Computed values

Q: What does GGA-PBE give for a Zn atom occupying an In lattice site (Zn_In) (site 1 of 2) in Rh2O3(III)-type indium oxide (1 in 16)?
A: The cell parameter a is 5.566 Å, the unit cell dimension b is 5.753 Å, the c lattice constant is 16.10 Å, the ⟨d⟩ from the doped site to its 6 NNs is 2.147 Å and the ΔV_atom/V_atom is -1.016 %.

Q: What does HSE06@PBE give for the (112̄0) facet of indium aluminum phosphide In₂AlP₃ (space group P3m1, no. 156) (4.1 Å film)?
A: The theoretical bandgap is 2.64 eV.

Q: What does r²SCAN give for rock-salt magnesium sulfide(001) (space group Fm3̄m, no. 225) (10.4 Å film) (remark: doubtful: it includes the strain energy of another functional's geometry)?
A: The E_surf is 0.49 J m⁻².

Q: What does SevenNet-0 (machine-learned potential) give for CdHgSTe (space group R3m)?
A: The E_form is -0.30 eV atom⁻¹.

Q: What does WC give for a neutral Ca vacancy (V_Ca) in calcite calcium carbonate (40-atom cell, from the pure elements) (remark: doubtful: it includes the strain energy of another functional's geometry)?
A: The formation enthalpy is 9.86 eV.

Q: What does GGA-PBEsol give for the lanthanum silver copper selenide La₂AgCuSe₄ (space group Pma2, no. 28)?
A: The ρ_calc is 6.784 g/cm3, the average nearest-neighbor distance ⟨d_NN⟩ is 2.602 Å, the cell parameter a is 7.647 Å, the unit cell dimension b is 7.568 Å, the c lattice constant is 6.473 Å and the average distance from Ag to its 3 nearest neighbors is 2.547 Å.

Q: What does WC give for Cs₄PF(100) (space group Pmn2₁, no. 31) (5.7 Å film)?
A: The conduction band minimum below the vacuum level is 0.42 eV.

Q: What does GGA-PBEsol give for a neutral Na-on-Ta antisite (Na_Ta) in sodium lithium tantalum oxide NaLiTa₂O₄ (space group P3̄m1, no. 164) (under -0.8% of biaxial strain in the (0001) plane, 32-atom cell, from the pure elements) (remark: doubtful: it includes the strain energy of another functional's geometry)?
A: The formation enthalpy is 2.96 eV.

Task: estimate the GGA-PBEsol result for Y₃Na₃Se₂S₄ (space group P1̄, no. 2).
Answer: mean clamped-ion dielectric constant 5.652 and orientationally averaged refractive index in the long-wavelength limit 2.377

Q: What does DFT-LDA give for ZrHfSr₂S₄O₂ (space group C2/m, no. 12) (remark: doubtful: the cell and its end members may not have kept one structure)?
A: The alloy formation enthalpy from the I4/m parent compounds Sr₂HfZrO₆ and Sr₂HfZrS₆ is 15.94 meV atom⁻¹.

Task: estimate the GGA-PBEsol result for GeSi₂C₂Sn (space group I4̄m2, no. 119).
Answer: near-Fermi-level density of states (DOS, window half-width ≈ 0.4 eV) 0.160 states/eV per atom

Q: What does GGA-PBE give for a Zn atom occupying a Li lattice site (Zn_Li) in antifluorite lithium oxide (1 in 16) (remark: doubtful: the moment doesn't fit the electron count, so bands are partly filled on this k-mesh)?
A: The total spin magnetic moment of the cell is 0.531 μB and the max. atomic spin moment m_s is 0.105 μB.

Task: estimate the SevenNet-l3i5 (machine-learned potential) result for the (100) surface of TaVN2 (space group Imm2) (7.1 Å film).
Answer: E_surf 2.52 J m⁻²

Task: estimate the DFT-LDA result for VWNbTaO₈ (space group Pm, no. 6).
Answer: near-Fermi-level density of states (DOS, window half-width ≈ 0.4 eV) 0.508 states/eV per atom, spin polarisation of the electronic states near the Fermi level 23.51 %, max. atomic spin moment m_s 1.025 μB and alloy formation enthalpy from the P2/m parent compounds Nb₂WVO₈ and Ta₂WVO₈ -2.041 meV atom⁻¹

Q: What does vdW-DF-cx give for a free-standing 2D crystal of molybdenum trioxide-II (space group P2₁/m, no. 11) (2 layers)?
A: The ionization potential (IP) is 8.36 eV.
In experiments on MoO3 (Pnma), the ionisation energy is 9.5 eV.

Task: estimate the MACE-MPA-0 (machine-learned potential) result for SnSi₇Ge₃C₅ (space group Cm, no. 8).
Answer: mean atomic volume 14.8 A^3/atom